Simulation summary

Task: estimate the MACE-MPA-0 (machine-learned potential) result for ScGe3 [Cmcm].
Answer: GH 53.01 GPa, E_Hill 128.4 GPa, Poisson's ratio from the Hill-averaged bulk and shear moduli 0.211, speed of sound (longitudinal, polycrystalline) 4.996 km/s, isotropic aggregate VS 3.022 km/s and elastic Debye temperature θD 374.0 K

Q: What does PET-OMAD-S (machine-learned potential) give for In8N3As4P [P3m1]?
A: The GH is 20.27 GPa, the E_Hill is 55.44 GPa, the elastic modulus C11 is 100.3 GPa, the elastic modulus C12 is 52.68 GPa, the elastic modulus C13 is 47.31 GPa and the elastic modulus C33 is 136.9 GPa.

Task: estimate the MACE-MPA-0+D3(BJ) (machine-learned potential) result for silicon disulfide (SiS₂) [P4₂/nmc].
Answer: GH 18.36 GPa, E_Hill 46.48 GPa, elastic modulus C11 139.5 GPa, elastic modulus C12 7.86 GPa, elastic modulus C13 9.01 GPa and elastic modulus C33 31.97 GPa

Task: estimate the PET-OMat-S (machine-learned potential) result for Pt₂Cu₂Mn [R3̄m] (remark: not the ground state).
Answer: GH 68.95 GPa, E_Hill 180.9 GPa, elastic modulus C11 281.2 GPa, elastic modulus C12 100.4 GPa, elastic modulus C13 106.8 GPa and elastic modulus C33 253.2 GPa

Task: estimate the PET-OMat-S (machine-learned potential) result for AuAg₂Sn₄ [C2/m].
Answer: GH 10.79 GPa, E_Hill 30.42 GPa, Poisson's ratio from the Hill-averaged bulk and shear moduli 0.410, speed of sound (longitudinal, polycrystalline) 2.853 km/s, isotropic aggregate VS 1.113 km/s and elastic Debye temperature θD 129.9 K

Q: What does PET-OMat-S (machine-learned potential) give for EuNiSn₃ [I4mm]?
A: The GH is 18.09 GPa, the E_Hill is 49.42 GPa, the elastic modulus C11 is 93.71 GPa, the elastic modulus C12 is 47.80 GPa, the elastic modulus C13 is 42.80 GPa and the elastic modulus C33 is 98.02 GPa.

Task: estimate the PET-OMat-S (machine-learned potential) result for Pd₂CuGa [P4/mmm].
Answer: GH 55.72 GPa, E_Hill 148.5 GPa, elastic modulus C11 212.3 GPa, elastic modulus C12 109.9 GPa, elastic modulus C13 127.3 GPa and elastic modulus C33 180.3 GPa

Q: What does Stillinger-Weber (force field) give for ordered Cd₀.₆Hg₀.₄Se₀.₈Te₀.₂ [R3m]?
A: The GH is 22.73 GPa, the E_Hill is 59.14 GPa, the elastic modulus C11 is 81.34 GPa, the elastic modulus C12 is 34.11 GPa, the elastic modulus C13 is 32.01 GPa and the elastic modulus C33 is 87.00 GPa.

Q: What does MACE-MPA-0 (machine-learned potential) give for Sr₂BiSbO₆ [R3̄]?
A: The GH is 42.89 GPa, the E_Hill is 114.7 GPa, the elastic modulus C11 is 206.7 GPa, the elastic modulus C12 is 102.8 GPa, the elastic modulus C13 is 72.08 GPa and the elastic modulus C33 is 162.7 GPa.

Task: estimate the PET-OMat-S (machine-learned potential) result for Zn2Co [C2/m].
Answer: GH 45.68 GPa, E_Hill 120.5 GPa, highest phonon frequency at q = 0 for the cell used in the calculation 256.7 cm-1, Poisson's ratio from the Hill-averaged bulk and shear moduli 0.319, speed of sound (longitudinal, polycrystalline) 4.589 km/s and isotropic aggregate VS 2.366 km/s

Q: What does PET-OMat-S (machine-learned potential) give for Ni₄PtAl₃ [P4/mmm]?
A: The GH is 73.27 GPa, the E_Hill is 193.1 GPa, the elastic modulus C11 is 269.1 GPa, the elastic modulus C12 is 107.0 GPa, the elastic modulus C13 is 157.1 GPa and the elastic modulus C33 is 210.7 GPa.

Task: estimate the PET-OMat-S (machine-learned potential) result for Zn2Ge2PAs3 [Amm2].
Answer: GH 30.62 GPa, E_Hill 78.08 GPa, highest phonon frequency at q = 0 for the cell used in the calculation 342.5 cm-1, ΔE vs. C2 order 53.71 meV atom⁻¹, Poisson's ratio from the Hill-averaged bulk and shear moduli 0.275 and speed of sound (longitudinal, polycrystalline) 4.529 km/s